{"formula": "W2S3Se", "sg": "Pm", "case": "sheet, N = 2 layers", "xc": "LDA", "remark": "doubtful", "valence band maximum below the vacuum level [eV]": 5.2}